Computed values

Within r²SCAN on HSE06 geometries, Cr_{Zr} in monoclinic ZrO2 [P2_1/c, monoclinic] (charge 0, spin 1, about C1 symmetry, nucleus: Zr with 7 O at 2.04 to 2.28 Å, 3.1 Å from the atom with the most spin) (remark: hardly checked against measurements for such a metal; the isotropic part is numerically unsure by about 3 MHz; the isotropic part lacks core polarization; in a test radical the isotropic part was over 25% off the all-electron value) is found to have an isotropic component of the ⁹¹Zr hyperfine tensor of -9.26 MHz.